DFT results

transition-state theory on CCSD(T)//PBE0-D3(BJ) run on gas-phase reaction Mo(O)HBr2 → MoOBr + HBr (remark: not checked against measurements; the saddle lies below the separated products; a large T1 diagnostic; the products need a change of spin) finished: log10(k∞/s⁻¹) at 200 °C = -11.3, log10(k∞/s⁻¹) at 300 °C = -6.9, log10(k∞/s⁻¹) at 400 °C = -3.8
HSE06 ΔSCF on r2SCAN geometries run on amorphous InGaZnO4 of low density (4.75 g/cm³), Zn atom (neighbours O at 1.83, 1.88 and 1.88 Å; nearest metal Zn at 2.95 Å; 2.43 Å from the defect) at an O vacancy (charge +2; the missing O was bonded to 2 In and 1 Zn; nearest metals Zn at 2.4 Å, Zn at 2.8 Å, In at 2.9 Å, Ga at 3.9 Å and Zn at 4.0 Å) (remark: not checked against measurements; a learned potential made the glass; includes a lasting rearrangement of the glass; without the cell's charged background, about 0.2 eV higher per unit of positive charge) finished: Zn 2p chemical shift in binding energy, referenced to the average of all Zn sites in the defect-free film = 0.79 eV
rev-vdW-DF2 run on *CH3CNHC → *CH3CNC + *H over Ru(10-15) finished: N-H separation at the saddle point for the dissociating bond = 1.46 angstrom, magnitude of the imaginary vibrational wavenumber at the saddle point, slab kept rigid = 1255 cm⁻¹, net adsorbate charge at the transition state from Bader analysis = -0.76 e, zero-point energy contribution to the forward activation barrier = -0.19 eV
DFT (r2SCAN) run on interstitial H in amorphous In-Zn-O with an In/Zn atomic ratio of 1/3, charge -1 (hydroxyl), O–Zn bond lengths 1.97, 1.99 and 2.02 Å, H to next O 1.49 Å (remark: a learned potential made the glass; this method's wavenumbers just missed their lab check) finished: O-H stretching frequency in the harmonic approximation = 2727 cm⁻¹, O–H bond length = 1.014 angstrom, net Bader charge of H = 0.62 e